DFT results

When the band of the C-C stretch of CH2 bonded to two C (mixed with the rock of CH2 bonded to two C; the 2nd highest in wavenumber of 4 such; one mode per cell) at the reacting site after the step O-H* + Ir(EtCp)(cod) → O-Ir(cod)* + EtCpH (cod = 1,5-cyclooctadiene) on SiO₂(101) (α-cristobalite, 4.9 single silanols/nm²) (simulation cell of 1.6 nm²) is calculated with rev-vdW-DF2 (remark: such values missed their lab check in r2SCAN+rVV10; the product may have lower forms), the vibrational frequency in the harmonic approximation is 993 cm^-1. We ran r²SCAN+rVV10 on the band of the bend of OH bonded to two Hf (the higher in wavenumber of 2 such; 3 modes per cell) at the reacting site before the step N-H* + MoO2Cl2 → N-MoO2Cl* + HCl on aminated monoclinic-phase HfO₂(001) surface with 3.8 nm⁻² bridging NH₂ plus 3.8 nm⁻² bridging OH (simulation cell of 1.1 nm²) (remark: such values missed their lab check in r2SCAN+rVV10) and found that its harmonic freq. (intensity-weighted avg.) is 1212 cm^-1 and its harmonic wavenumber with deuterium substituted for hydrogen is 874 cm^-1. When the band of the Si-C stretch of CH3 bonded to Si (9 modes per cell) on Si(111), with one CH3 on each top Si atom (1.2 nm² cell) is calculated with PBEsol, the harmonic freq. (intensity-weighted avg.) is 671 cm^-1. When the band of the antisymmetric N-H stretch of weakly hydrogen-bonded NH2 bonded to Si (3 modes per cell) at the reacting site before the step N-H* + Mo(NtBu)2(NMe2)2 → N-Mo(NtBu)2(NMe2)* + HNMe2 on β-Si₃N₄(0001) with 6.0 NH₂/nm² and 6.0 NH/nm² (simulation cell of 1.5 nm²) is calculated with r²SCAN+rVV10 (remark: such values missed their lab check in r2SCAN+rVV10), the harmonic freq. (intensity-weighted avg.) is 3600 cm^-1 and the harmonic wavenumber with deuterium substituted for hydrogen is 2654 cm^-1.